First-principles data

compound, system, theory, remark, electronic contribution to the permittivity along a, ion-clamped dielectric constant along b, ε∞ along c
Zr-substituted anatase TiO2 (1 Zr on Ti sites per 8 formula units), "(101) epilayer, biaxial strain 0%, SG P-42m, parent anatase axes", PBEsol on r2SCAN+rVV10 geometries, this method missed its lab check, 6.56, 6.56, 5.95